r2SCAN gives SrS$_4$O$_{13}$ (C2/c) an electronic permittivity of 2.46, an ionic permittivity of 4.54, a refractive index of 1.57, a birefringence of 0.049, a reflectance below the gap of 0.049 and an electronic polarisability of 19.0 Å³ per formula unit.

r2SCAN gives SnZnMgF$_6$ (P312) an electronic permittivity of 2.66, an ionic permittivity of 17.8, a refractive index of 1.63, a birefringence of 0.014, a reflectance below the gap of 0.058 and an electronic polarisability of 10.6 Å³ per formula unit.

HSE06 gives Sn$_3$Ca$_2$O$_8$ (C2/m) an electronic permittivity of 3.30, a refractive index of 1.82, a birefringence of 0.127, a reflectance below the gap of 0.084 and an electronic polarisability of 18.7 Å³ per formula unit.

HSE06 gives Nd3FeO6 (Cmc21) an electronic permittivity of 4.02, a refractive index of 2.01, a birefringence of 0.040, a reflectance below the gap of 0.112 and an electronic polarisability of 18.0 Å³ per formula unit.

r2SCAN+rVV10 and HSE06 predicts that As1 Cs1 Eu1 S3 (P2_1/c, no. 14) has an electronic permittivity of 4.60, an ionic permittivity of 5.64, a refractive index of 2.15, a birefringence of 0.103, a reflectance below the gap of 0.133 and an electronic polarisability of 21.7 Å³ per formula unit.

HSE06 gives Y5ScN6 (C2/m) an electronic permittivity of 8.11, a refractive index of 2.85, a birefringence of 0.006, a reflectance below the gap of 0.231 and an electronic polarisability of 28.5 Å³ per formula unit.

HSE06 predicts that Ga$_4$Sr$_3$O$_9$ (P$\bar{1}$) has an electronic permittivity of 2.99, a refractive index of 1.73, a birefringence of 0.017, a reflectance below the gap of 0.071 and an electronic polarisability of 23.0 Å³ per formula unit.

HSE06 predicts that Ta$_3$Bi$_7$O$_{18}$ (C2/m) has an electronic permittivity of 5.37, a refractive index of 2.32, a birefringence of 0.106, a reflectance below the gap of 0.158 and an electronic polarisability of 57.8 Å³ per formula unit.